niobium carbide (space group Fm-3m), interstitial boron (B_i), under 1 bar each of B2H6 and H2, if no compound forms / r²SCAN+rVV10 on rescaled r²SCAN geometries (remark: not checked against measurements; the defect's cell may have distorted, which slightly raises its energy) / log10 of the solubility in B atoms per host atom (100 °C) -36.7 / log10 of the solubility in B atoms per host atom (400 °C) -17.8 / log10 of the solubility in B atoms per host atom (800 °C) -9.0
Zr (space group P63/mmc), B trapped at a vacancy, vacancies in equilibrium, under 1 bar each of B2H6 and H2, if no compound forms / r²SCAN (remark: not checked against measurements; a site further from the vacancy may bind it more) / log10 of the solubility in B atoms per host atom (100 °C) -15.8 / log10 of the solubility in B atoms per host atom (400 °C) -6.1
tungsten (space group Pm-3n), B trapped at a vacancy, the lowest of the inequivalent W sites, vacancies in equilibrium, under 1 bar each of B2H6 and H2, if no compound forms / PBEsol on rescaled r²SCAN geometries (remark: not checked against measurements) / log10 of the solubility in B atoms per host atom (100 °C) -23.5 / log10 of the solubility in B atoms per host atom (400 °C) -10.3 / log10 of the solubility in B atoms per host atom (800 °C) -4.0